Computed values

When chromium zirconium tantalum oxide (Cr2ZrTaO8) [No. 65] is calculated with r²SCAN+U, the magnetic moment is 0.4 μB/atom.
We ran DFT-r2SCAN on Y6Co2Ir intermetallic [No. 12] and found that its magnetic moment is 0.0 μB/atom.
We ran r²SCAN+rVV10 on rubidium sodium plutonium chloride (RbNaPuCl6) [No. 163] and found that its magnetic moment is 0.4 μB/atom.
We ran DFT-r2SCAN on La4IrIn [C2/c] and found that its magnetic moment is 0.1 μB/atom.
We ran DFT-r2SCAN on iron nickel gallium nitride (Fe6NiGaN2) [No. 225] and found that its magnetic moment is 1.5 μB/atom.
When KCu2TeCl8 [No. 2] is calculated with r²SCAN+U+rVV10, the magnetic moment is 0.0 μB/atom.
When CrNiRuRh intermetallic [No. 47] is calculated with DFT-r2SCAN, the magnetic moment is 0.0 μB/atom.
We ran r²SCAN+U on sodium copper gallium fluoride (NaCuGaF6) [No. 15] and found that its magnetic moment is 0.1 μB/atom.
We ran DFT-r2SCAN on CuSe2O5 [No. 14] and found that its magnetic moment is 0.0 μB/atom.
We ran r²SCAN+rVV10 on MnSbS2Br [No. 12] and found that its magnetic moment is 0.0 μB/atom.
We ran DFT-r2SCAN on titanium selenide (Ti45Se16) [No. 12] and found that its magnetic moment is 0.0 μB/atom.
We ran DFT-r2SCAN on strontium gallium titanium oxide (Sr2GaTiO6) [No. 225] and found that its magnetic moment is 0.1 μB/atom.